Calculated properties

Ba3Fe2O5Te (P4/mmm), (101) surface, ending in half a plane of BaTe over O by r²SCAN -> surface LUMO depth below the bulk conduction band minimum 0.23 eV, isotropic surface stress f (tensile positive) -1.0 N/m
Sr2MnSi2O7 (P-421m), (100) surface, ending in O over Sr by r²SCAN+U -> surface LUMO depth below the bulk conduction band minimum 0.45 eV, isotropic surface stress f (tensile positive) 0.8 N/m
anti-Ruddlesden–Popper Ca4As2O, (101) slab, a half layer of CaO termination above Ca by r²SCAN -> surface LUMO depth below the bulk conduction band minimum 0.14 eV, isotropic surface stress f (tensile positive) 0.2 N/m
MgGeP2 (I-42d), (110) surface, ending in P over MgGe by r²SCAN -> surface LUMO depth below the bulk conduction band minimum 0.55 eV, isotropic surface stress f (tensile positive) 0.8 N/m